First-principles data

crystal	system	method	remark	result
Al3Sc thermal ALD with alternating ScBr3 and Al(CH3)3 pulses, ScBr3 first, on Al3Sc(111) with mixed Al–Sc termination	doses: 10 Pa for 2 s then 100 Pa for 10 s, with 5 s purges	a mean-field microkinetic model on r2SCAN+rVV10//rev-vdW-DF2 (worse than guessing on published processes)	this model missed its lab check; saturation is unsure, as dense layers rebuild the surface; no growth of Al3Sc, with solid C favoured; that may be false, as this functional puts deposition too far uphill	net number of Al atoms deposited per unit area per cycle at 100 °C 0.00 atoms/nm²; net number of Sc atoms deposited per unit area per cycle at 100 °C 0.00 atoms/nm²
hydroxylated monoclinic HfO2(-111), with 2.3 terminal OH and 2.3 bridging OH per nm²	C atom (bonded to H, C and S; one of 2 alike) of intact adsorbed thiophene, coverage 0.76 per nm²	PBEsol ΔSCF on r2SCAN+rVV10 geometries	not checked against measurements	core-level C 1s binding-energy shift (relative to C bonded to H, C and S in gaseous thiophene) -0.73 eV